DFT results

compound; theory; nearest-neighbour distance from adsorbate Al to surface Al [Å]; minimum adsorbate–surface C–Al distance [Å]; minimum adsorbate–surface Cl–Al distance [Å]; maximum Al–C bond distance in the adsorbate [Å]; longest C-C bond length in the adsorbate [Å]; adsorbate Al–Cl bond length [Å]
adsorbed Al(CH2CHCH2)Cl on Al-terminated Ni2Al3(10-11); rev-vdW-DF2; 2.69; 2.04; 2.36; 2.55; 1.55; 2.41